PBEsol with a finer k-mesh on r²SCAN+rVV10 geometries predicts that the W/o-HfO2/W stack in short circuit ((001)-oriented Pca2_1 film, (110)-oriented metal) (8 cation planes thick, bcc W strained to fit the film, abrupt single-domain model, polarization counted from cubic fluorite, with 1/2 O removed and 1/2 N added for each outermost cation at its top interface, at the bottom electrode) (remark: the same calculation in r2SCAN+rVV10 missed its lab check; includes any change in the interface's bonding) has a change in electron barrier height on polarisation reversal (pointing away from the electrode minus towards it) of -0.54 eV.

LAK on r²SCAN geometries predicts that an O atom (bonded to 2 In and 1 Ga; 3.48 Å from the defect) at an O vacancy with one H 3.4 Å away (charge -1; as H on metal; the missing O was bonded to 3 In and 1 Ga; the metals nearest to the vacant site are Ga at 1.5 Å, Zn at 1.9 Å, Ga at 2.2 Å, Zn at 3.2 Å and Ga at 3.3 Å) in amorphous InGaZnO4 (remark: such values missed their lab check; a learned potential made the glass; metals trap two of the electrons, and in HSE06 such forms are almost never as stable as charge +1) has a ¹⁷O NMR quadrupolar coupling parameter C_Q of 5.08 MHz.

r²SCAN-D4/SMD//B3LYP-D4 with no outer waters predicts that the equilibrium [Sb(OH)6]⁻ + C6H8O7 ⇌ [Sb(C6H5O7)(OH)3]⁻ + 3 H2O in aqueous solution (ligand, in any protonation state: citrate) (remark: not checked against measurements, and ωB97M-V/SMD's mean absolute error on binding constants is 9.3 log units) has a log Keq at 25 °C of 11.3.

DD-RSH-CAM gives the Ar_i defect in ordered Ga0.125Al0.875N (Cm, no. 8) (an ordered alloy) (remark: the carriers may be the host's own; a lower state may be missing; the guest may have taken a host atom's site; this method missed its lab check) an E(4+/3+) - E_VBM of 0.62 eV and an E_CBM - E(4+/3+) of 5.37 eV.

binary-encounter-Bethe (BEB) theory on Hartree-Fock orbitals with an ωB97M-V threshold gives gaseous MgCp(tBu) (name: (tert-butyl)(cyclopentadienyl)magnesium) (remark: not checked against measurements) a total ionisation cross section σ_ion for 8 eV electrons of 0.0602 Å², a total ionisation cross section σ_ion for 10 eV electrons of 0.977 Å², a total ionisation cross section σ_ion for 12 eV electrons of 2.24 Å², a total ionisation cross section σ_ion for 15 eV electrons of 4.58 Å², a total ionisation cross section σ_ion for 20 eV electrons of 9.89 Å² and a total ionisation cross section σ_ion for 30 eV electrons of 17.6 Å².

r²SCAN with HSE06 band edges predicts that Pt on Al's site in luzonite Ga3AlAs4 (P-43m) (an ordered alloy) (remark: spin-orbit coupling matters here, and is left out; less sure for a partly filled d or f shell; a charge may not be stable) has an E(2+/1+) - E_VBM of 0.09 eV and an E_CBM - E(2+/1+) of 1.59 eV.

r²SCAN+rVV10 predicts that the band of the C-H stretch of CH2 bonded to C and N (the higher in wavenumber of 2 such; 7 modes per cell) at the reacting site after the step O-H* + Hf(NEt2)4 → O-Hf(NEt2)3* + HNEt2 on SiO2(101) (α-cristobalite, 4.9 single silanols/nm²) (1.6 nm² cell) (remark: such values missed their lab check in r2SCAN+rVV10; the product may have lower forms) has an intensity-weighted ⟨ν̃_harm⟩ of 2976 1/cm, a fundamental frequency in the Morse oscillator model of 2842 1/cm and a ν̃_harm with H replaced by ²H of 2179 1/cm.

rev-vdW-DF2 gives the reaction CoCp(CO)2* → CoCp(CO)* + CO* on Si-terminated CoSi2(111) precovered with 6.1 Co per nm² (1.49 nm² cell) a length of the breaking Co-C bond in the transition state of 2.88 Å, an absolute value of the transition-state imaginary frequency, frozen slab of 77 1/cm, a net Bader charge of the adsorbate at the transition state of -0.35 e and a ZPE(TS) − ZPE(reactant state) of 0.00 eV.

r²SCAN+rVV10 gives rock salt-type GaN:Mg,Sn (4.17% Mg, 4.17% Sn, relative to all cations) (stress-free, one quasi-random Ga44Mg2Sn2N48 cell) an effective coordination number of nitrogen of 6.0 and a d_mean(N), bond length of 2.114 Å.

r²SCAN+rVV10 predicts that monoclinic (P21/c) HfO2 with Ca on 6.25% of the cation sites and Ta on 12.5% of the cation sites (stress-free, one quasi-random Hf26Ta4Ca2O64 cell) has a Q_Bader(Ta), mean of 3.02 e, a Q_Bader(Hf), mean of 2.72 e, a Q_Bader(Ca), mean of 1.58 e and a Q_Bader(O), mean of -1.34 e.

DD-r²SCAN gives H_i-H_i in beta-silicon nitride (P63/m, no. 176) (net spin 0 μB at charge +2 and 1 μB at charge +1) (remark: one charge is never the lowest (negative U); the pair isn't bound at some charges; one vibration describes it poorly; such barriers missed their lab check, and real ones can be far lower) a classical barrier for hole capture at charge state +1 (configuration-coordinate diagram) of 0.01 eV.

ωB97M-V/C-PCM//B3LYP-D4 predicts that the oxidation of Si(OH)2F-CH2SiH3 at its Si-C bond by HO2⁻ ion in water (cluster model of SiC or SiCO) (3 further explicit waters, etchant at 1 mol/L, multistep oxidation) (remark: this method missed its lab check) has a Gibbs energy change ΔG for forming the prereaction complex from the separated reactants at 25 °C of -22.9 kJ/mol, a G_rel of the 1st TS (forming Si–O bond, 25 °C, zero at separated reactants) of 7.9 kJ/mol, a free energy ΔG of the reaction intermediate referenced to infinitely separated reactants (adduct, 25 °C) of -18.1 kJ/mol and a G_rel of the product complex (25 °C, reference: infinitely separated reactants) of -328.3 kJ/mol.

rev-vdW-DF2//r²SCAN+rVV10 predicts that the reaction OH* + tBuOH → OtBu* + H2O (surface group's replacement) on hydroxylated monoclinic HfO2(-111), with 2.3 terminal OH and 2.3 bridging OH per nm² (1.31 nm² cell) (remark: not checked against measurements; a lower path may exist; the barrier may be largely the molecule's release from another site) has a transition-state energy above the adsorbed reactants of 0.41 eV, an energy of the transition state with respect to the infinitely separated reactants of -0.87 eV, a reverse activation barrier Ea,r with respect to the adsorbed products of 0.01 eV and a largest energy rise from any state to any later state along the reaction coordinate, including product desorption of 1.22 eV.

PBE0-D3(BJ)/SMD//B3LYP-D4 gives the aqueous oxidation of the Si-C bond of Si(OSiH3)2(OH)-CH3 (a cluster model of a low-k organosilicate) by H2O2 (3 further explicit waters, etchant at 1 mol/L, multistep oxidation) (remark: this method missed its lab check) a Gibbs energy change ΔG for forming the prereaction complex from the separated reactants at 25 °C of 22.6 kJ/mol, a free energy ΔG of the reaction intermediate referenced to infinitely separated reactants (adduct, 25 °C) of 107.0 kJ/mol, a free-energy barrier height of TS2 vs. free reactants (C–O made, Si–C and O–O broken, H transferred), 25 °C of 162.3 kJ/mol and a G_rel of the product complex (25 °C, reference: infinitely separated reactants) of -302.9 kJ/mol.

r²SCAN ΔSCF predicts that C_O-Li_i in monoclinic gallium oxide (charge -1, on the O site with 4 Ga at 1.87 to 2.07 Å, atom: C with 4 Ga at 1.89 to 1.98 Å and 1 Li at 2.21 Å, part of the defect) (remark: such values missed their lab check) has an initial-state C 1s binding-energy shift with respect to the C interstitial with charge +4 of -10.11 eV.

r²SCAN+rVV10 predicts that the band of the rock of CH3 bonded to Si (mixed with the bend of OH bonded to two Al; the highest in wavenumber of 3 such; 3 modes per cell) at the reacting site before the step O-SiMe3* + TiCl4 → O-TiCl3* + SiMe3Cl (earlier: SiMe3(NMe2) binds at O-H and loses NMe2 as HNMe2) on hydroxylated α-Al2O3(0001) with a bridging OH density of 15.3 nm⁻² (1.4 nm² cell) has a proportion of the band due to the named motion of 51 %.

transition-state theory on RPBE with PBEsol's prefactor predicts that Mo/Pd(111) (single adatom, B step, triangular microfacet) (remark: the same calculation in r2SCAN+rVV10 missed its lab check on barriers; the adatom is metastable, as it's lower once it enters or rearranges the surface; functionals disagree on its spin; the slab's magnetism may be an artefact; the prefactor is assumed, and may be tenfold off) has a single-path hop rate of a step-attached adatom along the step foot at 25 °C of 1.1e+09 s⁻¹, a single-path hop rate of a step-attached adatom along the step foot at 100 °C of 5.9e+09 s⁻¹, a single-path hop rate of a step-attached adatom along the step foot at 250 °C of 3.9e+10 s⁻¹ and a single-path hop rate of a step-attached adatom along the step foot at 400 °C of 1.1e+11 s⁻¹.

r²SCAN+rVV10 with HSE06 band edges predicts that the Sb_S defect in ordered GeSe0.75S0.25 (P-1, no. 2) (an ordered alloy, with the pure elements as reservoirs) (remark: not checked against measurements) has an E_form (EF at midgap) of 1.42 eV and a most stable charge state with the Fermi level at midgap of -1 e.

PBEsol gives a single Mg adatom on Rh(110) (remark: the same calculation in r2SCAN+rVV10 missed its lab check on barriers) an Ed (hopping, easiest direction) of 0.248 eV, a hopping diffusion barrier along the second easiest direction of 1.179 eV and a surface exchange barrier of 0.930 eV.

ωB97M-V/SMD//B3LYP-D4 with 12 explicit outer waters predicts that the aqueous species Rh(C2H3N3)(H2O)5³⁺ (octahedral, singlet, ligand bound by 1 ring N, protonated at ring N; ligand, in any protonation state: 1,2,4-triazole) has a total intrinsic atomic orbital (IAO) charge on the outer waters of 0.94 e.

r²SCAN gives an In atom (bonded to 5 O; 3.71 Å from the defect) at an O vacancy (charge +2; the missing O was bonded to 1 In and 3 Zn; nearest metals In at 1.9 Å, Zn at 2.2 Å, Zn at 2.6 Å, Zn at 3.0 Å and Zn at 3.3 Å) in indium zinc oxide (amorphous, 1 In per 1 Zn) (remark: not checked against measurements; a learned potential made the glass; includes a lasting rearrangement of the glass; without the cell's charged background, about 0.2 eV higher per unit of positive charge; with the core hole its sign may differ) a ΔEB(In 1s, initial state) with respect to the pristine-film In average of 0.42 eV and an initial-state In 1s core-level binding energy shift relative to the same atom in the defect-free structure of 0.04 eV.

PBEsol gives Ta at the Rh(111)/3C-SiC(111) coincidence interface with Si-terminated SiC (one solute atom per 0.75 nm², matched at 4:3 surface cells, rotated by 30°, SiC strained by 0.7% and 0.7%) (remark: the same calculation in r2SCAN missed its lab check; an idealized interface, with no sites tried inside the SiC; the conductor would break within itself first) a Rice-Wang strengthening energy per solute atom (positive = strengthening, negative = embrittling), solute remaining on the Rh surface of -0.28 eV.

rev-vdW-DF2 predicts that NH3 adsorbate on Ru(10-15) predosed with 1.2 dmbd per square nanometre (1.69 nm² cell, dmbd: 2,3-dimethylbutadiene) (remark: this method missed its lab check on clean surfaces; the clean surface's cell may differ in width) has a change in adsorption energy relative to the clean surface (positive = weaker binding) of 0.14 eV.

HSE06 (partly with r²SCAN force constants) + T-matrix and Boltzmann transport gives Ru on In's site in bixbyite In2O3 (Ia-3) (S6-symmetric In site, charge +2, 3 unpaired electrons, no free-carrier scattering, 1e20 defects/cm³, 300 K, relaxation-time approximation) (remark: the same calculation in r2SCAN missed its lab check on dopants that give free carriers; the defect's scattering is probably a little low; leaves out scattering by the defect's spin or reorientation; the change in the bonds probably reaches beyond the atoms calculated) a ν at 50% cumulative κL of 1.5 THz and a cutoff phonon mean free path for 50% accumulation of κ_lat of 130 nm.

RPBE//rev-vdW-DF2 predicts that Al(N(CH3)2)Cl adsorbed on Al/Cu-terminated θ-CuAl2(101) (remark: the same calculation in rev-vdW-DF2 missed its lab check) has a formation energy (reference states: Al(s), CH4(g), NH3(g), HCl(g), H2(g)) of 0.39 eV.

HSE06 on r²SCAN geometries gives an O atom (bonded to 2 Ga and 1 Zn; 2.69 Å from the defect) at interstitial H (charge +1; as a hydroxyl; nearest metals Ga at 2.4 Å, Ga at 2.5 Å, Ga at 2.9 Å, Ga at 3.0 Å and Ga at 3.0 Å) in gallium zinc oxide (amorphous, 5 Ga per 1 Zn) (remark: such values missed their lab check; a learned potential made the glass) a ¹⁷O NMR quadrupolar coupling parameter C_Q of 5.63 MHz.

HSE06 predicts that V_O near the a-La2O3/a-SiO2 interface (1.5 Å into the amorphous La2O3 from interface 2, at a site bonded to 4 La) (remark: one site in one model; a metastable level; a lower electronic state wasn't relaxed; a nearby site is lower; a lower state of another sort isn't counted; not converged with the cell's size; a lower structure may be missing; this method missed its lab check) has a +2/0 trap level above the valence band edge of amorphous La2O3 of 3.55 eV.

HSE06 at r²SCAN's lattice predicts that C_N-S_N in BN (boron nitride) (F-43m, no. 216) (charge 0, Cs symmetry, atom: the defect's C, with 4 B as neighbours) has a highest local vibrational mode (LVM) frequency with only this atom allowed to move of 1038 1/cm.

ωB97X-D3(BJ) predicts that gaseous RhH(SiHCl2)(hfac)(CO)2 (hfac: hexafluoroacetylacetonate) has a molecular dipole moment of 0.51 D.

ωB97M-V/SMD//B3LYP-D4 gives Si-H bond oxidation by peracetic acid (CH3CO3H) together with HF in water, with the Si(SiH3)2F-H cluster representing silicon (3 further explicit waters, etchant at 1 mol/L, its parts already together, multistep oxidation) (remark: this method missed its lab check; the change with temperature is unreliable) a ΔG‡ at 80 °C (maximum rise in G from the reactants or any prior minimum) of 110.3 kJ/mol and a per-bond log10 TST rate (rate in s⁻¹) for 1 M preassociated etchant at T = 80 °C of -3.4.

LAK on r²SCAN geometries gives a Ga atom (bonded to 4 O; 3.47 Å from the defect) at interstitial H (charge -1; as H on metal; nearest metals Ga at 1.5 Å, Zn at 2.1 Å, Ga at 2.7 Å, Zn at 2.9 Å and Ga at 3.1 Å) in gallium zinc oxide (amorphous, 1 Ga per 1 Zn) (remark: such values missed their lab check; a learned potential made the glass; usually not the lowest form at this charge; includes a lasting rearrangement of the glass) a ⁷¹Ga C_Q of 13.7 MHz.

r²SCAN+rVV10 gives the etch step (*Si)SiF3 + *Ge-F → *Si-*Ge + SiF4(g), where the two that stay were already bonded before the step (SiF4 leaving, with a neighbour's F; once the site has reacted with 2 F2) on F-terminated Si0.5Ge0.5(100)-(2×1) with one F per dimer atom (at the Si that starts bonded to F at 1.56, F at 1.58, F at 1.60 and Si at 2.33 Å, whose 2.33 Å bond breaks, 1.22 nm² cell) (remark: its k-points omit Γ, so the gap may be too wide; one random arrangement of the alloy) a vacuum-aligned HOMO level of the starting slab of -7.15 eV and a slab LUMO energy vs. vacuum before the reaction step of -5.50 eV.